Computed values

| compound | system | theory | O Bader charge q (ground state) [e] | O Bader charge variation ΔQ with respect to the perfect lattice [e] |
|---|---|---|---|---|
| baddeleyite-type hafnium oxide | Ca_Hf-C_O associate, charge +2, on the O site with 3 Hf at 2.04 to 2.14 Å, atom: O with 1 C at 1.30 Å, 1 Ca at 2.35 Å and 2 Hf at 2.40 to 2.72 Å, 1.3 Å from the defect | DFT (r2SCAN) | -1.30 | -0.01 |